DFT results

Within PBEsol+U, lithium zinc oxide (Li6ZnO4) (space group P42/nmc, #137) is found to have an electron effective mass of 0.55 m_e.
Within PET-OMat-S (machine-learned potential), intermetallic LaHg2 (space group P6/mmm, #191) (-3% biaxial strain in the (0001) plane) is found to have an energy relative to the unstrained cell of 13.34 meV/atom and a mean in-plane stress, positive in tension of -2.612 GPa.
Within SevenNet-l3i5+D3(BJ) (machine-learned potential), ScInN2 (space group P4/mmm) (-1% uniaxial strain along [110]) is found to have a volume of 11.9 Å³/atom.
Within PET-OMat-S (machine-learned potential), AlB3N3Sb (space group P3m1) (remark: doubtful: it includes the strain energy of another functional's geometry) is found to have a formation energy of -0.46 eV/atom.
Within GGA-PBE, intermetallic SrCaCr2Bi4 (space group P4mm, #99) (remark: not the ground state) is found to have a formation energy of -0.18 eV/atom.
hafnium zirconium tin oxide (HfZrSn2O8) (space group P-4m2, #115) was studied in GGA-PBEsol, where its density equals 6.283 g/cm³, its mean distance to the nearest neighbour equals 2.054 Å, its lattice constant a equals 3.957 Å, its lattice constant c equals 10.72 Å and its mean distance from the Sn site to its 6 nearest neighbours equals 2.071 Å.
Within PET-OMAD-S (machine-learned potential), magnesium zinc oxide (MgZn5O6) (space group P3m1, #156) is found to have a volume of 11.8 Å³/atom.
LiCs3BrICl2 (space group P4/mmm, #123) was studied in PET-OMat-S (machine-learned potential), where its bulk modulus equals 11 GPa.